Crystal & Space group & Case & Theory & Remark & Net magnetic moment [μB/atom] & experiment \\
\hline
tetragonal FePd₅Sb & P4/mmm & uniaxially strained by -2.25% along [110], zero transverse strain & DFT (PBEsol) & - & 0.00 & - \\
hexagonal Mg₂LaSmCu₄ & P6̄m2 & -0.5% axial strain in the [0001] direction & DFT (PBEsol) & - & 0.75 & - \\
monoclinic Fe₃Co₄Pd & Pm & (001) in-plane biaxial strain of +1.5% & r2SCAN meta-GGA & - & 2.00 & - \\
monoclinic MnPd₄Pt & C2/m & - & DFT (PBEsol) & - & 0.00 & - \\
cubic CsCrO₂ & Fd3̄m & - & PBEsol+SOC & - & 0.75 & - \\
orthorhombic Co₂Fe₅Pd & Imm2 & - & r2SCAN meta-GGA & - & 2.20 & - \\
PdNiF6 & R-3 & spins up-up-down-down & AM05 & - & 0.00 & PdNiF6 (LiSbF6 type, R-3): saturation moment per atom = 0.177 μB (4.2 K, magnetization vs 1/H) \\
cubic ScMn₂ & Fd3̄m & - & PBEsol+SOC & doubtful & 0.11 & - \\